Computed values

Si, N_Si–Sn_Si, charge 0, spin 1/2, about C3v symmetry, nucleus: Si with 1 N at 1.87 Å and 3 Si at 2.36 to 2.43 Å, 3.61 Å from the atom with the most spin, mean of 3 alike by HSE06 (remark: the isotropic part lacks core polarization) → smallest-magnitude principal value of the ²⁹Si hyperfine tensor 1.43 MHz, middle principal silicon-29 HFC value by magnitude 6.18 MHz, silicon-29 hyperfine interaction along the principal axis of strongest coupling 6.92 MHz
hafnon (HfSiO4), point defect F_O, charge 0, spin 1/2, about Cs symmetry, nucleus: Si with 3 O at 1.61 to 1.62 Å and 1 Si at 2.66 Å, with the most spin by HSE06 (remark: this charge is never the stable one; the isotropic part lacks core polarization) → smallest-magnitude principal value of the ²⁹Si hyperfine tensor -752 MHz, middle principal silicon-29 HFC value by magnitude -753 MHz, silicon-29 hyperfine interaction along the principal axis of strongest coupling -900 MHz
beta-Si3N4, P_Si–H_i, charge -1, spin 1/2, about C1 symmetry, nucleus: Si with 4 N at 1.73 to 1.75 Å, 2.91 Å from the atom with the most spin by HSE06 (remark: this charge is never the stable one; the isotropic part lacks core polarization) → smallest-magnitude principal value of the ²⁹Si hyperfine tensor -25.2 MHz, middle principal silicon-29 HFC value by magnitude -25.7 MHz, silicon-29 hyperfine interaction along the principal axis of strongest coupling -31.3 MHz
quartz (SiO2) (P3_221), C_O–Ga_Si, charge 0, spin 1/2, about C1 symmetry, nucleus: Si with 3 O at 1.61 to 1.62 Å and 1 C at 1.83 Å, 1.83 Å from the atom with the most spin by HSE06 (remark: the isotropic part lacks core polarization) → smallest-magnitude principal value of the ²⁹Si hyperfine tensor 41.0 MHz, middle principal silicon-29 HFC value by magnitude 49.6 MHz, silicon-29 hyperfine interaction along the principal axis of strongest coupling 52.5 MHz
4H-SiC (P6_3mc), B_Si–v_C, 4H polytype, charge 0, spin 1/2, on the hexagonal site of C and the quasi-cubic site of Si, about Cs symmetry, nucleus: Si with 3 C at 1.88 Å, with the most spin by HSE06 (remark: the isotropic part lacks core polarization) → smallest-magnitude principal value of the ²⁹Si hyperfine tensor -346 MHz, middle principal silicon-29 HFC value by magnitude -347 MHz, silicon-29 hyperfine interaction along the principal axis of strongest coupling -500 MHz
sinoite (Si2N2O), point defect B_Si, charge +1, spin 1, about C1 symmetry, nucleus: Si with 1 O at 1.61 Å and 3 N at 1.70 to 1.82 Å, 3.4 Å from the atom with the most spin, mean of 2 alike by HSE06 (remark: the isotropic part lacks core polarization) → smallest-magnitude principal value of the ²⁹Si hyperfine tensor 12.9 MHz, middle principal silicon-29 HFC value by magnitude 13.5 MHz, silicon-29 hyperfine interaction along the principal axis of strongest coupling 13.9 MHz
zinc-blende Si0.5Ge0.5 (F-43m), point defect v_Si, an ordered alloy, charge -2, spin 1, about C3v symmetry, nucleus: Si with 4 Ge at 2.40 to 2.41 Å, 2.41 Å from the atom with the most spin, mean of 3 alike by HSE06 (remark: the ground state is unsure; rough, as it's sensitive to the k-mesh; the isotropic part lacks core polarization) → smallest-magnitude principal value of the ²⁹Si hyperfine tensor -1.39 MHz, middle principal silicon-29 HFC value by magnitude -2.24 MHz, silicon-29 hyperfine interaction along the principal axis of strongest coupling -5.06 MHz